Task: estimate the HSE06+D3 result for S (Cmcm, #63).
Answer: absorption edge at α = 10 μm⁻¹ 2.487 eV, reflectance (589 nm) 25.96 %, RI at 589 nm 3.074, extinction coefficient at 589 nm 0.098, RI at 193 nm 1.379 and extinction coefficient at 193 nm 0.198
As measured, S (amorphous) has a refractive index of 1.998 (at 589 nm, 298 K).

Task: estimate the DFT (LDA) result for HgCl2 (Pnma) (+1.5% biaxial strain in the (100) plane).
Answer: theoretical lowest direct bandgap 2.769 eV
Measurements on unstrained HgCl2 (Pnma) find a band gap of 4.4 eV.